{"compound": "cubic Y2O3", "system": "N atom occupying an O lattice site complexed with the Y vacancy, defect charge -3, C1 point symmetry", "method": "PBEsol at r²SCAN's lattice", "average distance between the defect N atom and 2 neighboring Y atoms [Å]": 2.221}